SevenNet-0 (machine-learned potential) predicts that CaMg2Ag4 (space group I4/mmm) has a lowest optical phonon at the zone centre (negative if imaginary) of 52.47 cm⁻¹. SCAN+rVV10 predicts that hexagonal VLuN2 (space group P63/mmc) has a formation energy of -1.59 eV per atom.